Computed values

We ran PBEsol with a finer k-mesh on r2SCAN+rVV10 geometries on an MFM capacitor at V = 0 (film: Pca21 Hf0.5Zr0.5O2 (111), both electrodes: Ru (0001)) (6 cation planes thick, ordered alloy, hcp Ru strained to fit the film, abrupt single-domain model, polarization counted from cubic fluorite, with Mg in place of all the outermost cations and 1 O removed for each outermost cation at its top interface, at the top electrode) (remark: the same calculation in r2SCAN+rVV10 missed its lab check; includes any change in the interface's bonding) and found that its electron barrier change ΔΦ_n upon polarization switching (away from the electrode minus toward it) is 0.56 eV. We ran PBEsol on HSE06 geometries on a defect pair of oxygen-site nitrogen and a hydrogen interstitial defect in θ-Al2O3 (C2/m) (charge -1, spin 1/2, on the O site with 3 Al at a mean 1.83 Å, about Cs symmetry, nucleus: Al with 6 O at 1.78 to 2.03 Å, 4.69 Å from the atom with the most spin) (remark: this charge is never the stable one) and found that its ²⁷Al nuclear quadrupole coupling constant (NQCC) is -7.93 MHz and its Voronoi atomic spin population ρ is 0.013 electrons. When gaseous HfCl3(NC4H8) (name: trichloro(pyrrolidino)hafnium) is calculated with binary-encounter-Bethe (BEB) theory on G0W0 levels//ωB97X-D3(BJ) (remark: not checked against measurements), the total ionization cross section at an incident electron energy of 70 eV is 27.2 Å², the total ionization cross section at an incident electron energy of 100 eV is 26.2 Å², the total ionization cross section at an incident electron energy of 200 eV is 20.5 Å², the total ionization cross section at an incident electron energy of 500 eV is 11.9 Å² and the total ionization cross section at an incident electron energy of 1000 eV is 7.18 Å². When a surface N atom (bonded to 3 Al, and to Al of the adsorbate; level with the adsorbate-free surface's top heavy atom; one of 2 alike) beside reacted AlEt3 (split into C4H10Al (on Al and N) and C2H5 (on Al)) on bare AlN(10-10) (coverage 1.08 per nm²) is calculated with PBEsol ΔSCF on r2SCAN+rVV10 geometries (remark: its lab check passed, but had no case like this; other products may be lower), the binding energy E_b of the nitrogen 1s level with respect to the vacuum level of the surface without adsorbates (calibrated to one measured line) is 401.28 eV and the N 1s binding energy shift relative to the substrate peak is -0.07 eV.